Calculated properties

Compound  Space group  Functional  Result
orthorhombic calcium tetraborate  Pnma, #62  r²SCAN  shear modulus 118 GPa; Young's modulus 280 GPa
Li2CdGeO4  I-42m  HSE06  formation energy -1.81 eV/atom